First-principles data

Within r2SCAN, K₂SnCd₂Te₄ (C2/m, no. 12) is found to have a density ρ of 4.869 g/cm^3, a mean nearest-neighbour (NN) spacing of 3.037 Å, a unit-cell edge length a of 17.09 Å, a b-axis lattice constant of 4.611 Å, a lattice parameter c of 8.584 Å and a β (conventional cell) of 110.0 deg.
Mg₂CuZnO₄ (Pmm2, no. 25) was studied in rVV10, where its density ρ equals 4.429 g/cm^3, its mean nearest-neighbour (NN) spacing equals 1.970 Å, its unit-cell edge length a equals 4.155 Å, its b-axis lattice constant equals 6.719 Å, its lattice parameter c equals 3.243 Å and its mean bond length between the Cu site and its 4 nearest neighbours equals 2.008 Å.
Within r2SCAN, ZrSnC₂ (P3m1, no. 156) is found to have a density ρ of 5.967 g/cm^3, a mean nearest-neighbour (NN) spacing of 2.191 Å, a unit-cell edge length a of 3.640 Å, a lattice parameter c of 5.673 Å and a mean bond length between the Sn site and its 4 nearest neighbours of 2.203 Å.
Sr₂AuP (R3m, no. 160) was studied in r2SCAN, where its density ρ equals 5.245 g/cm^3, its mean nearest-neighbour (NN) spacing equals 3.088 Å, its unit-cell edge length a equals 4.440 Å, its lattice parameter c equals 22.43 Å and its shortest Au–X distance (X any atom) equals 3.352 Å.
AuTlI2Br2 (C2/c) was studied in r2SCAN+rVV10, where its density ρ equals 6.314 g/cm^3, its mean nearest-neighbour (NN) spacing equals 2.686 Å, its unit-cell edge length a equals 9.506 Å, its b-axis lattice constant equals 13.47 Å, its lattice parameter c equals 7.829 Å and its β (conventional cell) equals 121.3 deg.
Within r2SCAN, Cs2HfF6 (P-3m1) is found to have a density ρ of 5.287 g/cm^3, a mean nearest-neighbour (NN) spacing of 2.250 Å, a unit-cell edge length a of 6.381 Å, a lattice parameter c of 4.973 Å and a mean bond length between the Cs site and its 12 nearest neighbours of 3.209 Å. As measured, Cs2HfF6 (P-3m1) has a = 6.39, c = 5 Å (hexagonal, powder, X-ray diffraction card).
Within r2SCAN, La₂Ni₄ZnGe₃ (P4̄m2, no. 115) is found to have a density ρ of 7.768 g/cm^3, a mean nearest-neighbour (NN) spacing of 2.574 Å, a unit-cell edge length a of 4.179 Å, a lattice parameter c of 9.742 Å and an average Ni-site bond length (first coordination sphere) of 2.422 Å.
Within PBEsol, Rb₃OI (Pm3̄m, no. 221) is found to have a density ρ of 3.910 g/cm^3, a mean nearest-neighbour (NN) spacing of 2.997 Å, a unit-cell edge length a of 5.535 Å and a mean bond length between the Rb site and its 2 nearest neighbours of 2.768 Å.